Computed values

- TiMoS3Se (P3m1): DFT-PBE (remark: doubtful) density of states within about 0.2 eV of the Fermi level 0.187 states/eV per atom
- Pt6GeSi2 (P-62m): DFT-PBEsol density of states within about 0.2 eV of the Fermi level 0.205 states/eV per atom
- BeHg2 (Amm2): DFT-PBE density of states within about 0.2 eV of the Fermi level 0.291 states/eV per atom
- FeCo2Pt3Ni2 (P4mm): DFT-PBE density of states within about 0.2 eV of the Fermi level 1.222 states/eV per atom, spin polarisation near the Fermi level -56.27 %, largest spin moment on one atom 2.764 μB
- Mn3Fe3Ga2C2 (P-4m2): DFT-PBE (remark: doubtful) density of states within about 0.2 eV of the Fermi level 0.805 states/eV per atom, spin polarisation near the Fermi level -28.23 %, largest spin moment on one atom 1.662 μB
- CoCu3Al5 (P2/m): PW91 density of states within about 0.2 eV of the Fermi level 0.437 states/eV per atom, spin polarisation near the Fermi level -12.46 %, largest spin moment on one atom 0.564 μB
- Pt2Si (P63/mmc), at 4 GPa: DFT-PBE density of states within about 0.2 eV of the Fermi level 0.425 states/eV per atom
- NiCuAl4 (P4/mmm), lattice fixed to that of AgCuAl4: DFT-PBEsol density of states within about 0.2 eV of the Fermi level 0.386 states/eV per atom
- MgLi (R-3m): DFT-PBE density of states within about 0.2 eV of the Fermi level 0.411 states/eV per atom, mean Fermi velocity 8.669 10⁵ m/s
- cubic NdNiO3: DFT-PBE density of states within about 0.2 eV of the Fermi level 1.664 states/eV per atom, spin polarisation near the Fermi level 88.19 %, largest spin moment on one atom 2.861 μB; vs observed: NdNiO3 (perovskite, Pnma): ordered moment 0.8 μB (for Nd, 0.2 K, small-moment Nd site)
- hexagonal close-packed Os, at 7.5 GPa: DFT-PBEsol density of states within about 0.2 eV of the Fermi level 0.566 states/eV per atom, mean Fermi velocity 8.222 10⁵ m/s
- NbTi4N5 (R-3m): DFT (r2SCAN) density of states within about 0.2 eV of the Fermi level 0.429 states/eV per atom